{"compound": "La5TaN6", "space_group": "C2/m", "method": "r²SCAN", "average atomic basin volume of lanthanum from Bader analysis [Å^3]": 19.9, "average atomic basin volume of tantalum from Bader analysis [Å^3]": 11.1, "average atomic basin volume of nitrogen from Bader analysis [Å^3]": 14.6}